Relaxed structures from a DFT study of a Si vacancy near the interface of HfO2/SiO2 on Si(110)

They can include metastable forms and reference structures, such as a clean host or a free molecule. Learned potentials proposed many of the starting structures, and made any amorphous part.

A periodic cell (H4Hf34O130Si121), relaxed in r2SCAN:
289
Lattice="10.8885 0 0 0 11.549 0 -0.6497 0.8591 35.8661" pbc="T T T"
Si 2.421 5.929 0.168
Si 8.03 6.091 0.275
Si 1.19 7.992 0.323
Si 6.736 8.077 0.263
Si 2.566 9.95 0.272
Si 6.78 4.046 0.355
Si 7.924 10.134 0.369
Si 8.126 2.142 0.547
Si 2.601 2.226 0.518
Si 1.252 0.315 0.586
Si 6.522 0.473 0.562
Si 1.119 4.028 0.574
Si 3.972 6.062 2.042
Si 5.337 8.01 2.184
Si 3.928 9.914 2.248
Si 5.384 4.156 2.289
Si 9.333 6.074 2.278
Si 10.714 8.017 2.283
Si 9.318 9.962 2.311
Si 3.948 2.281 2.427
Si 5.225 0.332 2.457
Si 10.774 0.267 2.474
Si 9.446 2.198 2.463
Si 10.693 4.157 2.474
Si 2.628 6.094 4.035
Si 8.02 6.079 4.224
Si 1.201 7.991 4.193
Si 6.627 7.985 4.178
Si 2.582 9.892 4.207
Si 1.258 0.285 4.33
Si 6.646 0.358 4.344
Si 2.545 2.265 4.318
Si 1.246 4.221 4.305
Si 6.666 4.156 4.266
Si 7.961 9.935 4.251
Si 8.084 2.273 4.372
Si 3.881 6.041 6.041
Si 9.408 6.099 6.134
Si 5.272 7.943 6.101
Si 10.716 8.046 6.119
Si 3.943 9.889 6.146
Si 5.211 0.325 6.23
Si 10.743 0.317 6.198
Si 5.251 4.122 6.16
Si 9.34 9.951 6.154
Si 3.78 2.277 6.319
Si 9.57 2.372 6.31
Si 0.168 4.416 6.381
Si 2.266 5.821 7.78
Si 8.035 5.976 8.034
Si 1.202 7.928 8.011
Si 6.614 7.877 8.022
Si 1.214 0.215 8.085
Si 6.645 0.248 8.081
Si 8.046 2.171 8.126
Si 6.64 4.067 8.066
Si 2.595 9.835 8.078
Si 7.953 9.819 8.069
Si 2.34 2.272 8.307
Si 9.577 5.813 9.807
Si 3.719 5.793 9.861
Si -0.132 7.834 9.94
Si 5.158 7.759 9.878
Si 10.664 11.626 9.893
Si 9.418 2.051 10.047
Si 0.064 3.818 9.969
Si 5.264 3.996 9.983
Si 9.326 9.72 9.979
Si 3.919 9.776 10.033
Si 5.264 11.717 9.982
Si 3.865 2.097 10.076
Si 8.181 5.863 11.702
Si 6.692 7.72 11.691
Si 6.84 3.963 11.78
Si 1.119 11.663 11.76
Si 2.381 2.091 11.924
Si 2.52 5.853 11.937
Si 1.238 7.798 11.86
Si 7.98 9.708 11.916
Si 6.657 11.695 11.859
Si 8.088 1.992 11.987
Si 2.521 9.772 11.971
Si 1.02 3.981 12.137
Si 5.383 4.032 13.53
Si 5.16 0.346 13.628
Si 3.856 2.257 13.649
Si 5.413 7.9 13.633
Si 4.117 9.824 13.731
Si -0.161 11.64 13.69
Si 4.063 5.926 13.756
Si 9.284 5.918 13.764
Si -0.085 7.718 13.77
Si 9.458 9.606 13.822
Si 9.202 1.837 14.116
Si 10.442 3.921 14.161
O 1.203 11.788 14.662
H 8.243 6.139 14.809
H 5.882 0.587 14.877
O 6.392 8.263 14.904
O 3.323 2.709 15.178
O 5.646 3.932 15.206
O 0.815 7.756 15.182
O 3.485 5.412 15.253
O 8.764 9.266 15.29
O 8.226 1.411 15.403
O 3.9 9.571 15.361
O 0.251 4.176 15.666
Si 4.118 3.998 15.851
Si 7.275 9.15 15.923
O 6.851 10.709 16.133
Si 1.252 11.476 16.234
O 0.415 10.103 16.408
Si 7.609 0.518 16.634
Si 0.907 8.568 16.57
Si 3.453 9.829 16.873
O 2.72 11.278 16.864
O 0.536 1.106 17.014
Si -0.131 4.456 17.202
O 2.406 8.618 17.183
O 7.165 8.397 17.332
O 4.065 3.925 17.444
O 9.402 5.344 17.355
O 6.526 1.358 17.529
O 8.798 11.609 17.64
O -0.059 7.963 17.687
O 10.418 3.119 18.041
O 1.06 5.21 18.006
O 4.524 9.863 18.09
Si 0.492 1.888 18.401
Si 8.641 5.718 18.71
O 7.049 5.838 18.653
O 1.949 2.287 19.009
Si 6.514 1.768 19.108
O 8.976 7.294 19.169
Hf 6.848 7.898 19.182
Si 10.477 7.962 19.243
O 7.306 3.137 19.335
Hf 3.659 3.691 19.354
Hf 9.132 11.102 19.498
O -0.092 0.974 19.642
Si 1.252 5.506 19.611
Si 4.22 9.447 19.65
O 4.77 7.87 19.674
O 5.007 2.026 19.754
O 2.838 5.549 19.848
O 7.714 9.594 19.858
O 7.268 0.585 19.973
O 0.581 6.942 20.002
O 10.383 9.408 19.97
O 9.006 4.952 20.093
O 2.726 9.774 20.123
O 0.586 4.325 20.489
O 5.026 4.751 20.514
Hf 7.003 4.522 20.727
O 5.226 10.101 20.733
O 6.705 6.69 21.017
Hf 1.618 1.45 21.078
O 3.003 2.939 21.147
Hf 4.493 6.613 21.426
O 9.037 11.266 21.535
Hf 6.909 10.737 21.594
O 3.183 12.01 21.787
Hf 10.105 4.64 21.931
Hf 4.597 2.086 21.989
O 3.091 7.944 22.021
O 0.728 11.181 21.997
O 6.402 3.032 22.061
O 9.552 7.419 22.092
Hf 2.494 9.977 22.138
Hf 9.996 9.408 22.232
O 8.082 5 22.539
O 7.792 9.182 22.577
O 5.667 11.983 22.627
O 9.456 2.85 22.683
O 1.024 2.144 22.836
O 3.403 5.556 22.808
Hf 7.739 7.104 22.813
O 0.95 8.764 22.947
O 0.527 5.528 23.001
O 5.608 7.387 23.105
Hf 10.147 0.857 23.235
Hf 1.787 6.964 23.46
O 3.761 2.875 23.732
Hf 7.592 2.899 23.75
O 3.795 10.008 23.756
O 8.249 0.964 23.911
O 9.785 10.464 23.892
O 5.986 4.683 24.446
Hf 4.019 4.817 24.544
Hf 4.887 8.481 24.623
O 6.302 10.114 24.631
Hf 4.984 11.664 24.582
Hf 1.913 2.281 24.75
O 6.055 1.87 24.787
O 8.344 6.745 24.759
O 3.335 7.116 24.84
O 0.194 1.123 25.016
O 3.14 0.757 25.265
O 2.082 4.267 25.278
O 0.685 6.806 25.369
Hf 8.29 10.543 25.419
O 7.965 3.518 25.648
Hf 7.161 5.449 26.014
O 5.869 7.081 26.004
O 9.748 9.241 26.03
Hf 9.804 7.355 26.131
O 8.871 12.034 26.506
O 4.518 9.239 26.604
O 5.293 11.813 26.644
Hf 6.448 2.348 26.736
O 3.894 5.414 26.656
Hf 1.753 5.675 26.808
O 1.597 2.044 26.89
O 7.381 9.808 27.07
Hf -0.103 12.068 27.062
O 4.399 2.572 27.171
O 8.586 6.146 27.334
Hf 3.262 0.796 27.414
O 6.23 4.284 27.397
O 1.744 10.84 27.385
Hf 4.463 7.336 27.467
O 0.145 4.669 27.574
O 2.45 7.55 27.618
Hf 5.744 10.199 27.924
O -0.121 7.42 27.997
Hf 1.123 9.049 28.273
Hf 4.402 4.176 28.425
O 6.789 1.711 28.545
O -0.427 1.757 28.5
O 2.464 4.556 28.48
O -0.499 10.463 28.488
Hf 1.038 3.049 28.71
O 5.369 8.498 28.945
Hf 9.776 5.687 28.986
O 4.904 6.056 29.036
O 4.307 11.438 29.017
O 2.642 1.837 29.259
O 8.01 11.324 29.608
O 8.255 4.641 29.737
Si 9.466 10.646 29.819
Si 7.298 1.188 29.971
O 0.199 4.358 30.137
O 1.731 8.999 30.089
O 4.674 3.299 30.331
O 9.115 9.174 30.28
Hf 4.107 1.143 30.59
O 8.343 2.205 30.641
Hf 5.354 7.219 30.646
O 9.75 6.766 30.651
O 6.032 0.922 30.934
O -0.544 11.474 30.889
Si 8.17 3.759 31.081
O 7.217 7.507 31.092
Si 8.773 7.913 31.205
O 3.993 8.414 31.371
Si 2.399 8.503 31.498
O 0.423 2.317 31.616
Si 0.054 3.907 31.706
Si 5.182 4.057 31.727
O 4.809 5.602 31.718
O 6.783 3.915 31.887
O 1.798 7.049 31.888
Si -0.248 0.91 32.12
O 9.392 4.097 32.117
O 3.274 11.79 32.116
O 1.099 4.672 32.672
O 9.029 8.403 32.729
O 2.009 9.512 32.692
O 4.419 3.135 32.845
O 9.281 1.179 32.949
Si 2.265 11.043 33.139
O 0.833 11.778 33.092
Si 1.285 6.219 33.167
O -0.18 6.663 33.654
Si 9.607 7.751 34.069
Si 9.001 1.244 34.53
Si 4.361 3.129 34.475
O 2.272 6.455 34.456
O 2.743 11.007 34.701
O 8.437 6.982 34.879
H 5.177 8.92 34.942
O 5.039 1.765 35.046
O 8.185 2.585 34.959
O 2.822 3.159 34.973
O 5.135 4.482 34.955
O -0.587 8.907 34.969
O 8.23 11.425 34.951
O -0.45 1.363 35.221
H -0.475 4.699 35.303

A periodic cell (H4Hf34O130Si121), relaxed in r2SCAN:
289
Lattice="10.8885 0 0 0 11.549 0 -0.6497 0.8591 35.8661" pbc="T T T"
Si 2.412 5.928 0.169
Si 7.992 6.124 0.214
Si 6.755 4.066 0.347
Si 1.198 7.997 0.31
Si 6.681 8.095 0.256
Si 2.573 9.961 0.269
Si 7.875 10.152 0.395
Si 2.572 2.233 0.518
Si 1.238 0.309 0.588
Si 6.481 0.517 0.596
Si 8.108 2.165 0.568
Si 1.101 4.041 0.578
Si 3.932 6.049 2.084
Si 9.31 6.092 2.187
Si 5.313 7.998 2.198
Si 3.943 9.938 2.247
Si 5.362 4.152 2.298
Si 10.727 8.013 2.262
Si 9.334 9.95 2.286
Si 10.768 0.274 2.478
Si 5.182 0.391 2.504
Si 9.447 2.212 2.476
Si 3.838 2.343 2.487
Si 10.666 4.191 2.461
Si 2.555 6.09 4.089
Si 6.708 4.132 4.244
Si 8.057 6.058 4.161
Si 1.229 8.042 4.17
Si 6.637 7.95 4.165
Si 2.599 9.934 4.192
Si 7.993 9.883 4.222
Si 1.246 0.318 4.338
Si 6.72 0.322 4.32
Si 8.154 2.264 4.429
Si 2.364 2.403 4.396
Si 0.906 4.439 4.486
Si 9.687 5.848 5.856
Si 5.295 4.078 6.127
Si 3.881 5.969 6.064
Si 5.284 7.871 6.083
Si 10.773 7.921 6.087
Si 3.965 9.825 6.121
Si 9.359 9.823 6.141
Si 5.278 0.232 6.16
Si 10.752 0.193 6.207
Si 3.904 2.172 6.164
Si 9.626 2.256 6.446
Si 8.204 5.835 7.846
Si 2.415 5.774 7.946
Si 6.718 7.762 7.935
Si 0.976 3.767 7.997
Si 6.691 4.014 8.027
Si 1.225 7.818 8.02
Si 7.977 9.752 8.049
Si 2.56 2.038 8.081
Si 2.619 9.715 8.06
Si 1.263 11.623 8.053
Si 6.636 11.708 8.072
Si 8.022 2.074 8.157
Si 9.441 5.906 9.844
Si 3.845 5.807 9.936
Si 5.276 7.733 9.852
Si -0.131 7.842 9.939
Si 10.701 11.651 9.872
Si 3.902 2.076 10.019
Si 5.324 3.969 9.964
Si 3.961 9.716 10.001
Si 9.351 9.74 9.966
Si 5.27 11.677 9.981
Si 9.386 2.035 10.073
Si -0.17 3.964 10.056
Si 8.104 5.912 11.741
Si 6.685 7.765 11.732
Si 1.145 11.648 11.741
Si 2.381 2.094 11.849
Si 6.849 3.951 11.791
Si 2.551 5.863 11.948
Si 1.245 7.789 11.855
Si 2.547 9.748 11.943
Si 8.014 9.727 11.921
Si 6.656 11.684 11.87
Si 8.087 1.975 12.014
Si 1.043 3.992 12.112
Si 5.372 4.032 13.521
Si 5.141 0.358 13.624
Si 3.834 2.271 13.604
Si 5.392 7.93 13.652
Si 4.099 9.838 13.742
Si -0.125 11.643 13.686
Si 4.07 5.938 13.776
Si 9.29 5.927 13.76
Si -0.068 7.719 13.772
Si 9.486 9.616 13.823
Si 9.227 1.833 14.117
Si 10.453 3.93 14.142
O 1.239 11.797 14.659
H 8.272 6.141 14.829
H 5.85 0.623 14.878
O 6.388 8.275 14.916
O 3.285 2.719 15.132
O 5.629 3.899 15.195
O 0.832 7.755 15.185
O 3.492 5.415 15.267
O 8.771 9.277 15.281
O 8.247 1.42 15.405
O 3.861 9.601 15.37
O 0.253 4.192 15.651
Si 4.101 3.979 15.836
Si 7.283 9.167 15.919
O 6.855 10.727 16.113
Si 1.259 11.489 16.233
O 0.425 10.111 16.389
Si 7.616 0.528 16.628
Si 0.912 8.576 16.569
Si 3.445 9.846 16.892
O 2.712 11.296 16.902
O 0.526 1.116 17.001
Si -0.13 4.468 17.188
O 2.403 8.63 17.203
O 9.402 5.354 17.347
O 7.18 8.422 17.334
O 4.047 3.887 17.428
O 6.533 1.366 17.525
O 8.798 11.606 17.638
O -0.069 7.98 17.678
O 10.419 3.13 18.028
O 1.06 5.223 17.992
O 4.53 9.874 18.094
Si 0.488 1.896 18.392
O 7.05 5.849 18.644
Si 8.642 5.725 18.703
O 1.944 2.291 19.004
Si 6.515 1.774 19.104
O 8.977 7.301 19.167
Hf 6.851 7.908 19.177
Si 10.477 7.972 19.236
O 7.305 3.143 19.331
Hf 3.659 3.693 19.347
Hf 9.13 11.108 19.497
O -0.097 0.982 19.634
Si 1.254 5.515 19.598
O 4.773 7.879 19.672
Si 4.224 9.455 19.654
O 5.008 2.031 19.75
O 2.84 5.553 19.833
O 7.713 9.6 19.864
O 7.267 0.591 19.971
O 0.587 6.954 19.989
O 10.383 9.416 19.966
O 9.004 4.958 20.086
O 2.729 9.784 20.122
O 0.585 4.337 20.478
O 5.026 4.758 20.506
Hf 7.003 4.529 20.723
O 5.226 10.107 20.741
O 6.707 6.697 21.012
Hf 1.616 1.455 21.072
O 3.002 2.945 21.139
Hf 4.496 6.621 21.424
O 9.038 11.275 21.533
Hf 6.91 10.746 21.597
O 3.182 12.019 21.785
Hf 10.106 4.646 21.923
Hf 4.595 2.095 21.988
O 3.093 7.951 22.016
O 0.728 11.188 21.99
O 6.4 3.041 22.058
O 9.554 7.427 22.085
Hf 2.496 9.986 22.137
Hf 9.998 9.416 22.227
O 8.084 5.007 22.535
O 7.797 9.191 22.579
O 5.665 11.993 22.625
O 9.456 2.856 22.675
O 1.024 2.151 22.83
O 3.403 5.563 22.803
Hf 7.741 7.113 22.807
O 0.952 8.772 22.943
O 0.528 5.535 22.994
O 5.61 7.399 23.101
Hf 10.148 0.865 23.23
Hf 1.787 6.971 23.453
O 3.757 2.886 23.728
Hf 7.593 2.907 23.745
O 3.795 10.016 23.756
O 8.248 0.971 23.907
O 9.789 10.472 23.888
O 5.983 4.695 24.44
Hf 4.016 4.83 24.543
Hf 4.888 8.489 24.623
O 6.303 10.123 24.624
Hf 4.987 11.673 24.581
Hf 1.913 2.291 24.747
O 6.051 1.883 24.779
O 8.343 6.759 24.753
O 3.335 7.124 24.834
O 0.193 1.132 25.012
O 3.143 0.765 25.263
O 2.081 4.276 25.279
O 0.685 6.815 25.362
Hf 8.293 10.549 25.411
O 7.962 3.528 25.642
Hf 7.16 5.46 26.006
O 5.866 7.09 26.002
O 9.759 9.253 26.029
Hf 9.806 7.367 26.125
O 8.867 12.04 26.503
O 4.525 9.25 26.608
O 5.305 11.825 26.644
Hf 6.441 2.362 26.729
O 3.888 5.429 26.657
Hf 1.751 5.691 26.809
O 1.595 2.049 26.885
O 7.383 9.802 27.055
Hf -0.105 12.074 27.058
O 4.39 2.584 27.162
O 8.586 6.155 27.327
Hf 3.262 0.802 27.41
O 6.22 4.301 27.384
O 1.739 10.848 27.385
Hf 4.467 7.349 27.472
O 0.143 4.674 27.568
O 2.454 7.566 27.619
Hf 5.758 10.207 27.927
O -0.113 7.419 27.986
Hf 1.117 9.058 28.272
Hf 4.398 4.185 28.422
O -0.43 1.763 28.496
O 2.46 4.567 28.48
O -0.507 10.472 28.489
O 6.768 1.762 28.552
Hf 1.033 3.057 28.701
O 5.385 8.505 28.949
Hf 9.77 5.688 28.977
O 4.903 6.064 29.039
O 4.306 11.445 29.012
O 2.636 1.842 29.252
O 7.978 11.344 29.562
O 8.246 4.646 29.732
Si 9.427 10.651 29.797
Si 7.28 1.207 29.965
O 0.189 4.357 30.135
O 1.711 9.002 30.093
O 9.038 9.177 30.227
O 4.656 3.305 30.33
Hf 4.096 1.149 30.585
O 8.334 2.21 30.643
O 9.742 6.785 30.628
Hf 5.35 7.221 30.653
O 6.021 0.931 30.933
O 10.279 11.468 30.897
Si 8.156 3.766 31.077
O 7.209 7.495 31.134
Si 8.762 7.926 31.188
O 3.977 8.413 31.363
Si 2.383 8.503 31.499
O 0.39 2.312 31.618
Si 0.037 3.905 31.704
Si 5.165 4.061 31.726
O 4.792 5.606 31.72
O 6.767 3.92 31.88
O 1.78 7.051 31.892
Si -0.289 0.907 32.121
O 9.376 4.11 32.113
O 3.248 11.798 32.103
O 1.082 4.67 32.672
O 9.08 8.45 32.688
O 2.005 9.512 32.696
O 4.403 3.137 32.845
O 9.25 1.189 32.964
Si 2.244 11.051 33.129
O 0.803 11.767 33.076
Si 1.268 6.217 33.169
O -0.198 6.663 33.657
Si 9.6 7.776 34.042
Si 8.963 1.245 34.544
Si 4.345 3.138 34.475
O 2.259 6.448 34.457
O 2.729 11.033 34.689
O 8.38 7.032 34.802
O 5.124 4.493 34.942
H 5.109 8.973 34.947
O 8.138 11.451 34.947
O 8.184 2.603 34.989
O 2.812 3.172 34.985
O -0.589 8.912 34.964
O 5.025 1.779 35.056
O -0.486 1.299 35.237
H -0.511 4.721 35.319

A periodic cell (H4Hf34O130Si121), relaxed in r2SCAN:
289
Lattice="10.8885 0 0 0 11.549 0 -0.6497 0.8591 35.8661" pbc="T T T"
Si 2.378 5.785 0.204
Si 6.733 3.885 0.345
Si 8.008 5.915 0.308
Si 1.173 7.846 0.337
Si 6.662 7.858 0.303
Si 2.562 9.788 0.258
Si 7.85 9.946 0.331
Si 2.555 2.066 0.444
Si 1.212 0.139 0.546
Si 6.449 0.302 0.495
Si 8.068 1.955 0.461
Si 1.087 3.876 0.566
Si 3.832 5.837 2.179
Si 3.91 9.706 2.238
Si 9.309 9.773 2.25
Si 9.406 2.001 2.335
Si 5.339 4.001 2.289
Si 9.329 5.894 2.311
Si 5.29 7.767 2.261
Si 10.712 7.837 2.299
Si 5.155 0.144 2.395
Si 10.755 0.083 2.438
Si 3.892 2.122 2.369
Si 10.655 3.946 2.465
Si 6.638 0.146 4.221
Si 8.007 2.067 4.2
Si 6.684 4.023 4.231
Si 1.17 7.797 4.234
Si 6.672 7.794 4.22
Si 2.588 9.677 4.193
Si 7.983 9.752 4.202
Si 2.488 2.066 4.264
Si 2.395 5.77 4.251
Si 8.133 5.881 4.334
Si 1.268 11.605 4.275
Si 0.873 3.776 4.514
Si 9.643 2.262 5.904
Si 5.285 0.211 6.129
Si 10.741 0.176 6.109
Si 3.903 2.143 6.138
Si 5.286 4.054 6.126
Si 3.879 5.95 6.109
Si 5.272 7.857 6.099
Si 3.957 9.809 6.121
Si 9.345 9.81 6.133
Si 10.753 7.898 6.184
Si 9.565 5.886 6.309
Si 8.188 2.266 7.934
Si 1.221 0.269 7.994
Si 6.728 0.322 7.982
Si 2.44 2.29 7.975
Si 6.681 4.085 8.027
Si 1.033 4.279 8.01
Si 6.623 7.923 8.015
Si 7.975 9.856 8.048
Si 2.571 6.034 8.085
Si 8.029 6.018 8.065
Si 1.256 7.997 8.077
Si 2.608 9.908 8.057
Si 10.704 0.244 9.844
Si 5.296 0.338 9.886
Si 3.83 2.253 9.936
Si 5.266 7.947 9.943
Si 9.433 2.206 9.96
Si 5.328 4.082 9.971
Si 3.932 5.992 10.032
Si 9.404 6.068 9.958
Si -0.129 7.984 9.973
Si 3.966 9.926 9.995
Si 9.353 9.881 9.963
Si -0.149 4.159 10.051
Si 1.132 11.797 11.729
Si 6.659 0.322 11.806
Si 2.37 2.239 11.819
Si 6.854 4.082 11.801
Si 8.076 6.068 11.839
Si 6.698 7.951 11.786
Si 8.132 2.13 11.944
Si 1.274 7.948 11.866
Si 2.561 9.93 11.945
Si 8.019 9.906 11.918
Si 2.558 6.002 11.986
Si 1.037 4.138 12.119
Si 5.369 4.151 13.527
Si 5.169 0.511 13.586
Si 3.827 2.399 13.58
Si 5.377 8.065 13.684
Si 4.117 9.997 13.748
Si -0.112 11.762 13.69
Si 4.069 6.063 13.808
Si 9.296 6.061 13.827
Si -0.06 7.852 13.768
Si 9.484 9.752 13.821
Si 9.239 1.949 14.1
Si 10.455 4.047 14.157
O 1.252 11.879 14.67
H 5.926 0.797 14.808
H 8.336 6.295 14.943
O 6.357 8.37 14.969
O 3.268 2.832 15.11
O 5.622 3.993 15.199
O 0.847 7.878 15.175
O 3.502 5.526 15.297
O 8.758 9.386 15.267
O 8.26 1.514 15.388
O 3.865 9.798 15.376
O 0.269 4.266 15.666
Si 4.093 4.073 15.84
Si 7.281 9.273 15.93
O 6.843 10.833 16.095
Si 1.248 11.581 16.248
O 0.417 10.202 16.416
Si 7.623 0.623 16.614
Si 0.925 8.672 16.572
Si 3.448 9.97 16.906
O 0.493 1.211 16.99
O 2.685 11.403 16.959
Si -0.117 4.536 17.203
O 2.426 8.729 17.183
O 4.034 3.949 17.43
O 9.419 5.426 17.354
O 7.21 8.538 17.353
O 6.539 1.454 17.515
O 8.79 11.679 17.632
O -0.039 8.041 17.678
O 1.08 5.28 18.007
O 10.413 3.208 18.051
O 4.536 9.966 18.106
Si 0.471 1.961 18.399
O 7.058 5.912 18.629
Si 8.649 5.784 18.708
O 1.933 2.338 19.007
Si 6.517 1.826 19.103
O 8.99 7.358 19.166
Hf 6.857 7.96 19.175
Si 10.489 8.029 19.233
O 7.317 3.186 19.343
Hf 3.649 3.734 19.347
Hf 9.12 11.157 19.49
O -0.109 1.033 19.632
Si 1.26 5.574 19.615
O 5.006 2.079 19.74
O 4.778 7.927 19.654
Si 4.231 9.505 19.655
O 2.847 5.606 19.857
O 7.718 9.644 19.886
O 7.258 0.631 19.965
O 0.596 7.015 19.996
O 10.385 9.471 19.963
O 9 5.012 20.09
O 2.732 9.814 20.122
O 0.584 4.395 20.485
O 5.028 4.794 20.495
Hf 7.002 4.569 20.728
O 5.231 10.14 20.754
O 6.705 6.739 21.009
Hf 1.613 1.48 21.069
O 2.998 2.974 21.139
Hf 4.487 6.651 21.407
O 9.039 11.313 21.532
Hf 6.918 10.781 21.609
O 3.179 12.043 21.778
Hf 10.097 4.68 21.928
Hf 4.592 2.117 21.977
O 3.087 7.975 22.014
O 0.725 11.212 21.987
O 6.392 3.073 22.057
O 9.548 7.457 22.091
Hf 2.49 10.009 22.134
Hf 9.997 9.446 22.228
O 8.074 5.04 22.532
O 7.797 9.225 22.599
O 5.659 12.023 22.628
O 9.449 2.891 22.686
O 1.018 2.172 22.827
O 3.405 5.584 22.794
Hf 7.734 7.139 22.813
O 0.948 8.793 22.945
O 0.522 5.562 23
O 5.605 7.409 23.101
Hf 10.138 0.89 23.229
Hf 1.785 6.992 23.455
O 3.76 2.89 23.724
Hf 7.58 2.921 23.749
O 3.786 10.028 23.752
O 8.231 0.986 23.881
O 9.794 10.5 23.891
O 5.98 4.684 24.445
Hf 4.014 4.834 24.529
Hf 4.877 8.499 24.618
O 6.286 10.131 24.627
Hf 4.971 11.686 24.577
Hf 1.906 2.293 24.744
O 6.054 1.881 24.803
O 8.334 6.735 24.756
O 3.331 7.13 24.836
O 0.187 1.15 25.012
O 3.129 0.769 25.259
O 2.077 4.274 25.268
O 0.684 6.808 25.368
Hf 8.277 10.534 25.406
O 7.964 3.524 25.648
Hf 7.149 5.448 26.015
O 5.863 7.084 25.997
O 9.717 9.217 26.001
Hf 9.796 7.336 26.127
O 8.874 12.026 26.48
O 3.89 5.408 26.645
O 4.505 9.235 26.599
O 5.265 11.802 26.638
Hf 6.456 2.337 26.747
Hf 1.744 5.666 26.806
O 1.599 2.042 26.89
O 7.37 9.826 27.073
Hf -0.106 12.055 27.05
O 4.408 2.555 27.195
O 8.576 6.134 27.338
Hf 3.253 0.789 27.416
O 6.235 4.269 27.407
O 1.738 10.829 27.382
Hf 4.455 7.334 27.456
O 0.137 4.658 27.573
O 2.443 7.536 27.605
Hf 5.725 10.2 27.919
O -0.13 7.406 27.994
Hf 1.119 9.027 28.27
Hf 4.396 4.174 28.418
O 6.832 1.615 28.52
O -0.431 1.739 28.489
O 2.455 4.546 28.476
O -0.509 10.429 28.47
Hf 1.035 3.031 28.707
O 5.343 8.498 28.941
Hf 9.765 5.659 28.985
O 4.901 6.053 29.024
O 4.294 11.429 29.02
O 2.628 1.82 29.274
O 8.246 4.611 29.741
O 8.054 11.276 29.681
Si 9.52 10.617 29.842
Si 7.318 1.141 29.974
O 0.186 4.316 30.142
O 1.728 8.932 30.082
O 4.692 3.28 30.302
O 9.227 9.156 30.371
Hf 4.105 1.127 30.6
O 8.344 2.179 30.64
Hf 5.353 7.204 30.634
O 9.748 6.72 30.659
O 6.032 0.898 30.917
O -0.427 11.452 30.854
O 7.224 7.52 31.025
Si 8.167 3.728 31.085
Si 8.784 7.874 31.221
O 3.984 8.376 31.382
Si 2.389 8.452 31.5
O 0.412 2.283 31.653
Si 0.046 3.868 31.714
Si 5.185 4.024 31.709
O 4.823 5.573 31.706
O 6.781 3.878 31.896
O 1.801 7.002 31.922
Si -0.214 0.852 32.128
O 9.385 4.066 32.126
O 3.299 11.736 32.126
O 1.108 4.618 32.672
O 1.977 9.476 32.669
O 4.402 3.063 32.79
O 8.968 8.277 32.779
O 9.271 1.008 32.911
Si 2.285 10.988 33.144
O 0.872 11.763 33.125
Si 1.291 6.155 33.191
O -0.182 6.579 33.675
Si 9.574 7.628 34.105
Si 4.32 3.002 34.421
Si 8.922 1.043 34.481
O 2.268 6.354 34.494
O 2.761 10.883 34.704
O 8.1 2.396 34.861
O 2.774 3.012 34.897
O 5.082 4.348 34.94
O 8.43 6.828 34.923
O 8.112 11.232 34.873
O 4.99 1.624 34.969
H 5.09 8.67 34.993
O -0.634 8.788 35.011
O -0.564 1.13 35.242
H -0.548 4.579 35.322
